DFT results

r²SCAN gives ZnAs₂ in I4₁22 a net spin moment of 0.0 μB per atom. r²SCAN predicts that ZrOsP in P-62m has a net spin moment of 0.0 μB per atom. r2SCAN+rVV10 gives MnSn₃Te₄ in Pm-3m a net spin moment of 0.0 μB per atom. HSE predicts that hexagonal Y₂O₂S in P-3m1 has a net spin moment of 0.0 μB per atom. r²SCAN predicts that As2O5 in P212121 has a net spin moment of 0.0 μB per atom. r²SCAN gives LiAl₂ in I4₁/amd a net spin moment of 0.0 μB per atom. r²SCAN gives Mg₃CuZn₅ in P6₃/mcm a net spin moment of 0.0 μB per atom. r²SCAN gives Sc3ZnC in Pm-3m a net spin moment of 0.2 μB per atom.